Computed values

With the Wannier-Mott model (on r2SCAN's masses and permittivity), we obtain for Ba2InSbO6 [Fm-3m] (remark: by the Wannier-Mott model) a calculated exciton binding energy included in the optical gap of 0.13 eV.